Calculated properties

Fe2PdTe4 [C2/m] by PET-OMat-S (machine-learned potential) -> lowest zone-center optical phonon frequency (negative if imaginary) 65.59 cm-1
Zn4S2SeTe [Pm], -0.8% biaxial strain in the (001) plane by HSE06 hybrid DFT -> computed E_gap 1.64 eV